First-principles data

When substitutional Cl on the O site in amorphous Ga-Zn-O (Ga:Zn = 5:1) (at an O site with original Ga–O bond lengths of 1.83, 1.84 and 1.92 Å) is calculated with HSE06 (relaxed in HSE06) (remark: a learned potential made the glass; not checked against measurements; one site in one model), the Fermi level, counted upwards from the conduction band minimum, at which the ion takes two electrons and parts into a neutral O vacancy and a distant ion (charge +1) is -0.67 eV.
We ran HSE06 on substitutional F on the O site in amorphous In-Ga-O (In:Ga = 3:1) (on a fourfold-coordinated O site with Ga (1.84, 1.98 Å) and In (2.24, 2.43 Å) neighbors in the defect-free host) (remark: a learned potential made the glass; not checked against measurements; one site in one model) and found that its Fermi level, counted upwards from the conduction band minimum, at which the ion takes two electrons and parts into a neutral O vacancy and a distant ion (charge +1) is 0.95 eV.
When substitutional F on the O site in amorphous Ga-Zn-O (Ga:Zn = 2:1) (at an O site with original Ga–O bond lengths of 1.84, 1.86 and 1.87 Å) is calculated with HISS (remark: a learned potential made the glass; not checked against measurements; one site in one model), the Fermi level, counted upwards from the conduction band minimum, at which the ion takes two electrons and parts into a neutral O vacancy and a distant ion (charge +1) is -0.35 eV.
We ran r2SCAN on substitutional F on the O site in amorphous Ga-Zn-O (Ga:Zn = 1:1) (O site with Ga–O = 1.80 Å and Zn–O = 1.85, 1.96 Å before defect formation) (remark: a learned potential made the glass; not checked against measurements; one site in one model; includes a lasting rearrangement of the glass) and found that its Fermi level, counted upwards from the conduction band minimum, at which the ion takes two electrons and parts into a neutral O vacancy and a distant ion (charge +1) is -0.04 eV.